According to MACE-MPA-0 (machine-learned potential), Ca2LiPt4Ge3 [P-4m2] has a bulk modulus B0 of 89 GPa. At the DFT-PBEsol level, VCo3 [Pm-3m] (+3% isotropic strain within the (111) plane) shows a mean density of states in a window of roughly ±0.2 eV centred on EF of 0.965 states/eV per atom, a Fermi velocity averaged over the Fermi surface of 2.528 10⁵ m/s, a strain energy of 33.80 meV per atom and a mean in-plane stress (negative in compression) of 16.29 GPa. According to hybrid DFT (HSE06), MnTe3 [P21/m] (remark: doubtful: it includes the strain energy of another functional's geometry) has a formation enthalpy of -0.03 eV/atom. At the DD-RSH-CAM level, RbTaP2O8 [C2/m] shows a calculated band gap Eg of 7.30 eV. According to DFT (r2SCAN), ZrNb2Si3Ge3 [C2] has a V/N of 16.0 Å^3/atom. At the DFT (r2SCAN) level, Pd2NiSi4 [C2/m] shows a V/N of 14.8 Å^3/atom. At the r2SCAN+SOC level, Ni2GeS4 [Fd-3m] (biaxially strained by +3% in the (001) plane, cell otherwise fixed) shows a calculated band gap Eg of 0.00 eV. According to DFT-PBEsol, GaSeS [P1] has a transverse acoustic velocity vT in polycrystalline form of 1.998 km s⁻¹ and a Debye temperature from elastic constants of 232.1 K.